First-principles data

Calculations on Th<sub>8</sub>HfS<sub>17</sub> in No. 12 with r2SCAN yield a states at Fermi level with spin-orbit coupling of 0.25 per eV per atom.